Formula	Method	Shortest bond from adsorbate C to surface Ni [Å]	Shortest bond from adsorbate O to surface Ni [Å]	Longest C-C bond length within the adsorbate [Å]	C-O bond length within the adsorbate [Å]
CHCHC(O)CHCCHC adsorbed on Ni(111)	rev-vdW-DF2	1.82	1.98	1.47	1.30